First-principles data

r²SCAN ΔSCF on r²SCAN+rVV10 geometries gives a surface Zn atom (bonded to 3 O, and to Cl of the adsorbate; 1.4 Å below the adsorbate-free surface's top heavy atom) beside intact adsorbed MoO2Cl2 on hydroxylated wurtzite ZnO(0001) with a bridging OH density of 5.6 × 10¹⁴ cm⁻² (surface coverage 0.92 nm⁻²) (remark: its lab check passed, but had no case like this; the slab has an unscreened polarization field; partly dissociated, with a bond stretched by over 18%; a bond of the surface opens) a screening component of the substrate-referenced zinc 2p3/2 binding-energy shift of 0.00 eV.